Computed values

Formula & Symmetry & System & Method & Result \\
\hline
Y3IrAl3SnGe & P-6 & uniaxial [11-20] strain of +1.5%, laterally clamped & MACE-MPA-0 (machine-learned potential) & strain energy 1.649 meV per atom; tension-positive uniaxial stress 1.652 GPa \\
ZrAl3-type Pd3In & - & (110) biaxial strain, ε_∥ = -1.5%, ε_⊥ = 0 & PET-OMAD-S (machine-learned potential) & strain energy 8.227 meV per atom; half-trace of the in-plane stress tensor (compression negative) -5.842 GPa \\
SnGe2SeTe2 & Cm & +0.75% uniaxial deformation along [010] & DFT-PBEsol & strain energy 0.289 meV per atom; tension-positive uniaxial stress 0.506 GPa \\
B3 magnesium telluride & - & +1% biaxial strain parallel to (110) & WC & strain energy 1.171 meV per atom; half-trace of the in-plane stress tensor (compression negative) 0.546 GPa \\